At the r2SCAN level, Al substituting for Pb (site 1 of 2) in SrCaPb2Te4 (P2/m) (1 in 8) shows a net spin moment of the cell of 1 μB and a largest spin moment on one atom of 0.388 μB. According to r2SCAN, Ru_{Sc} in scheelite scandium orthovanadate (site fraction 1/10) has a net spin moment of the cell of 1 μB and a largest spin moment on one atom of 0.735 μB. According to AM05, Ti_{Y} in γ-YPS (P21/c) (site fraction 1/8) has a net spin moment of the cell of 1 μB and a largest spin moment on one atom of 0.904 μB. At the rVV10 level, In_{Mo} in molybdic anhydride-II (site fraction 1/8) shows a net spin moment of the cell of 3 μB and a largest spin moment on one atom of 1.334 μB. According to r2SCAN, Sb_{Hf} in CaLa2HfO6 (R3) (site fraction 1/4) has a net spin moment of the cell of 1 μB and a largest spin moment on one atom of 0.179 μB. According to PBEsol, neutral V_{W} in InGaWO6 (P-421m) (36-atom simulation cell) has a net spin moment of the cell of 6 μB and a largest spin moment on one atom of 0.875 μB. According to PBEsol, neutral Y_{i} in Mg3Y2Si3N8 (Pm) (32-atom simulation cell) has a net spin moment of the cell of 0.999 μB and a largest spin moment on one atom of 0.087 μB. According to r2SCAN+rVV10, neutral Ni_{Se} in a sheet of Ni5SiSe2 (32-atom simulation cell) (remark: doubtful: the moment doesn't fit the electron count, so bands are partly filled on this k-mesh) has a net spin moment of the cell of 4.73 μB and a largest spin moment on one atom of 1.007 μB. At the r2SCAN+rVV10 level, neutral F_{i} in RaFeTeO6 (P312) (27-atom simulation cell) shows a net spin moment of the cell of 7 μB and a largest spin moment on one atom of 1.999 μB. According to MGGAC, Ti_{Al} in chalcopyrite silver aluminum ditelluride (10% Ti doping) has a net spin moment of the cell of 1.025 μB and a largest spin moment on one atom of 0.979 μB. At the SCAN+rVV10 level, In_{Hf} in Sr2HfPtO6 (C2/m) (site fraction 1/4) (remark: doubtful) shows a net spin moment of the cell of 0.924 μB. At the r2SCAN+rVV10 level, neutral V_{K} (site 1 of 2) in KTcCl3 (Cc) (40-atom simulation cell) shows a net spin moment of the cell of 1 μB and a largest spin moment on one atom of 0.516 μB.